Calculated properties

r²SCAN+U run on Ni3Zn2O8 (R-3m) finished: calculated direct band gap = 0.36 eV